Calculations on the CH$_{2}$CHC(O)CHCHCHC adsorbate on Ni(111) with rev-vdW-DF2 (remark: close to its periodic image, so may depend on the cell's size) yield a shortest bond from adsorbate C to surface Ni of 1.83 Å, a shortest bond from adsorbate O to surface Ni of 1.92 Å, a longest C-C bond length within the adsorbate of 1.47 Å and a C-O bond length within the adsorbate of 1.32 Å.